First-principles data

compound, system, theory, remark, lower limit of log10 of the uptake rate on bare Si over that on dried SiO2 (400 °C), lower limit of log10 of the uptake rate on bare Si over that on dried SiO2 (500 °C), lower limit of log10 of the uptake rate on bare Si over that on dried SiO2 (600 °C), upper limit of log10 of the uptake rate on bare Si over that on dried SiO2 (400 °C), upper limit of log10 of the uptake rate on bare Si over that on dried SiO2 (500 °C), upper limit of log10 of the uptake rate on bare Si over that on dried SiO2 (600 °C)
"bare Si(100), with buckled dimers (p(2×2)) versus dried amorphous SiO2, with strained, exposed Si and 1.4 free OH per nm²", "initial uptake of SiCl4 with no inhibitor, precursor supplied at 10 Pa", transition-state theory on HSE06-D3(BJ)//r2SCAN+rVV10 (no better than guessing on published processes), "r2SCAN+rVV10 missed its lab check on sticking probabilities; first steps on ideal surfaces, not a film's selectivity; one patch of a glass that a learned potential made; the limits are for a further step that takes 1 s or no time; the slab has a lower form; this approach missed its lab check on selectivity; uptake on bare Si may be too low", 3.1, 2.8, 2.6, 4.5, 4.8, 4.3